Simulation summary

ScLaSrSiO₆ in F-43m, #216 / evGW0 from r²SCAN / least direct gap by evGW0 6.26 eV
Sr3Cd2Sb2F4 in I4/mmm / evGW0 from r²SCAN / least direct gap by evGW0 2.08 eV